Simulation summary

Compound & Space group & Theory & Reflectance dip wavelength [nm] & R at the reflectance dip [%] \\
\hline
Ba$_2$In$_3$Bi$_2$ & C2/m & r²SCAN+rVV10 & 580 & 47 \\